Simulation summary

| Compound | Symmetry | Theory | Net magnetic moment [μB/atom] |
|---|---|---|---|
| TaNbO₅ | I4₁md, tetragonal | r2SCAN meta-GGA | 0.00 |
| Zr₂₅Te₄₈ | P-31m, trigonal | r2SCAN meta-GGA | 0.00 |